DFT results

Crystal; System; Method; Remark; Result
the reaction Co(Me-amd)* → Co* + Me-amd* on Co(0001); Me-amd: N,N'-dimethylacetamidinate; rev-vdW-DF2; this method puts whole depositions too far uphill; reaction energy with each species adsorbed separately 0.01 eV
SiO2 glass of ordinary density modelled by the bond-switching method; reaction Si-O + HCl → Si-Cl + H-O of one molecule with one Si-O bond, attack on Si bonded to 4 O, cleaving one 1.63 Å bond to O that bridges 2 Si at 130°, site chosen for low product energy; rev-vdW-DF2 on r²SCAN+rVV10 geometries; "the same calculation in r2SCAN+rVV10 missed its lab check on reaction energies; the glass is a bond-switching model"; energy of reaction from the separated gas molecule and glass, negative when energetically favored 0.00 eV
phosphosilicate glass with one P to eight Si (modelled as Si32P4O74); reaction P=O + H2 → P(H)-OH of one molecule with one P=O bond, at one 1.46 Å bond picked for a low transition state, with the attacked P bonded to 4 O, and the double bond's O to 1 P; PBE0-D3(BJ) on r²SCAN+rVV10 geometries; "the same calculation in r2SCAN+rVV10 missed its lab check on reaction energies; the glass is a bond-switching model"; energy of reaction from the separated gas molecule and glass, negative when energetically favored 0.84 eV
HCHO* dissociation to HCO* and H* on the Rh(111) surface at a Cp precoverage of 1.9 nm⁻²; 1.57 nm² surface supercell; r²SCAN+rVV10//rev-vdW-DF2; "not checked against measurements; the slab's lower magnetic state isn't used"; reaction energy with each species adsorbed separately -0.60 eV